Computed values

r²SCAN+rVV10 gives Mg8CuAg7Sb8 (C2) (temperature: 200) a lattice thermal conductivity along the most conductive direction at 200 K (BTE, r2SCAN) of 0.86 W/mK, a r2SCAN-BTE orientationally averaged lattice thermal conductivity at 200 K in the isotopically pure limit of 0.81 W/mK, a four-phonon contribution to the total scattering rate of heat-carrying phonons at 200 K (BTE, r2SCAN) of 15.8 %, a phonon mean free path at which the normalized cumulative κL reaches 0.5 (BTE with r2SCAN, T = 200 K) of 25.3 nm, a lattice contribution to the thermal conductivity along a at 200 K (Boltzmann transport, r2SCAN functional) of 0.77 W/mK and a κL along b at 200 K (r2SCAN, phonon BTE) of 0.86 W/mK.